Calculated properties

We ran r²SCAN on substitutional nitrogen (N_O) with additional hydrogen near the a-Al2O3/a-InGaZnO4 heterointerface (2.7 Å from interface 1 on the amorphous Al2O3 side) (remark: one site in one model; includes a wider rearrangement of the stack; not checked against measurements) and found that its binding energy (positive if bound) relative to interstitial H 5.2 Å into the amorphous Al2O3, Fermi level at the CBM of amorphous InGaZnO4 is 0.53 eV.